DFT results

ScPb2NbO6 (Amm2) (-1.5% biaxial strain in the (001) plane) was studied in GGA-PBEsol, where its hole effective mass (harmonic mean over directions) equals 0.549 m_e, its strain-induced change in total energy equals 5.208 meV atom⁻¹ and its mean in-plane normal stress in the tension-positive convention equals -4.017 GPa. Within GGA-PBEsol, an isolated sheet of GeScSbTe4 is found to have a hole effective mass (harmonic mean over directions) of 0.212 m_e. Within GGA-PBEsol, ordered CdS0.5Se0.5 (R3m) is found to have a hole effective mass (harmonic mean over directions) of 0.209 m_e. Within GGA-PBE, Ba2PbSn3O9 (P4/mmm) (at a pressure of 2.5 GPa) (remark: doubtful) is found to have a hole effective mass (harmonic mean over directions) of 1.489 m_e.